First-principles data

Q: What does DFT (r2SCAN) give for Nb12RhSn3 (Pmmm)?
A: The density of states at the Fermi energy is 0.86 per eV per atom.

Q: What does DFT (r2SCAN) give for NiSn6Bi (C2/m)?
A: The ρλ along the worst axis is 26.7 ×10⁻¹⁶ Ω m².

Task: estimate the r²SCAN+rVV10 result for Rb3K3CdBr8 (R-3m).
Answer: number of 4p electrons per rubidium atom in filled states 6.0, occupied Rb 4p band center relative to the valence band maximum -8.87 eV, number of 3p electrons per potassium atom in filled states 6.0, occupied K 3p band center relative to the valence band maximum -11.54 eV, number of 4d electrons per cadmium atom in filled states 10 and occupied Cd 4d band center relative to the valence band maximum -6.54 eV

Task: estimate the DFT (r2SCAN) result for Ag3Zn3Ga2 (C2/m).
Answer: real part of the relative permittivity at 633 nm -23 and Im(ε) at 633 nm 21